EuBaTi2O6 [P4/mmm] by MACE-MPA-0 (machine-learned potential) → arithmetic mean of the Voigt and Reuss shear moduli 95.62 GPa, Young's modulus (Voigt–Reuss–Hill average) 242.7 GPa, elastic stiffness c11 296.3 GPa, elastic stiffness c12 119.0 GPa, elastic stiffness c13 109.8 GPa, elastic stiffness c33 306.1 GPa
CuCdS2 [P-4m2], at 6 GPa by PBE → dilatation ΔV/V -7.528 %
W3MoO12 [#25], +3% uniaxial strain along [010] by SevenNet-0 (machine-learned potential) → V/N 14.6 Å³/atom
TaV2MoCN3 [#156], -1.2% biaxial strain in the (0001) plane by r2SCAN → V/N 9.4 Å³/atom
WMoO6, atomically thin sheet, +2% uniaxial strain in its plane, at right angles to a shortest lattice vector, other dimensions held by PBEsol (remark: doubtful) → IP 8.71 eV
InGa3AlSb5 [#160], -1% biaxial strain in the (0001) plane by PET-OMAD-S+D3(BJ) (machine-learned potential) → V/N 28.4 Å³/atom
Ga5BAs6 [P3m1], +3% biaxial strain in the (10-10) plane by PBEsol (remark: doubtful) → strain energy Es 17.48 meV atom⁻¹
ZrMo3N4 [Cmmm] by PET-OMat-S (machine-learned potential) → lowest ω_opt(Γ) (< 0 if imaginary) -274.8 cm-1